Si substituting for Al in w-AlN (charge +1, atom: N with 1 Si at 1.78 Å and 3 Al at 1.94 to 1.95 Å, 1.8 Å from the defect) was studied in r2SCAN ΔSCF (remark: such values missed their lab check), where its N 1s binding energy shift with respect to the pristine bulk equals 1.24 eV, its initial-state component of the nitrogen 1s XPS chemical shift, referenced to the defect-free host equals 1.27 eV and its final-state contribution to the N 1s core-level shift relative to the perfect crystal equals -0.03 eV.

Within PBEsol ΔSCF on r2SCAN geometries, F on O's site next to a vacancy of O in Si2N2O [Cmc21] (charge -1, atom: N with 3 Si at 1.72 to 1.93 Å, 2.6 Å from the defect) (remark: such values missed their lab check) is found to have a N 1s binding energy shift with respect to the pristine bulk of -1.41 eV.

An N atom (in C9H24HfN3; bonded to 2 C and Hf; one of 2 alike) of the adsorbed product of the step O-H* + Hf(NEtMe)4 → O-Hf(NEtMe)3* + HNEtMe on am-SiO$_2$ with a surface OH concentration of 4.1 per nm² (coverage 0.69 per nm²) was studied in r2SCAN ΔSCF on r2SCAN+rVV10 geometries (remark: not checked against measurements; one small patch, and a learned potential made the glass; the surface is metastable, as it has a lower form; the product may have lower forms), where its N 1s core-level shift relative to N bonded to 2 C and one Hf in gas-phase Hf(NEtMe)4 equals 0.54 eV, its initial-state contribution to the N 1s core-level shift relative to N bonded to 2 C and Hf in gas-phase Hf(NEtMe)4 equals 1.00 eV and its N 1s BE shift due to core-hole screening, relative to N coordinated by 2 C and Hf in gas-phase TEMAH equals -0.46 eV.

An N atom (in C6H18HfN3; bonded to 2 C and Hf; one of 2 alike) of the adsorbed product of the step N-Hf(NEtMe)3* + NH3 → N-Hf(NH2)(NEtMe)2* + HNEtMe (earlier: Hf(NEtMe)4 binds at N-H and loses NEtMe as HNEtMe) on β-Si$_3$N$_4$(0001) (6.0 NH$_2$/nm², 6.0 NH/nm²) (coverage 0.67 per nm²) was studied in PBEsol ΔSCF on r2SCAN+rVV10 geometries (remark: not checked against measurements; the product may have lower forms), where its N 1s core-level shift relative to N bonded to 2 C and one Hf in gas-phase Hf(NEtMe)4 equals -1.65 eV.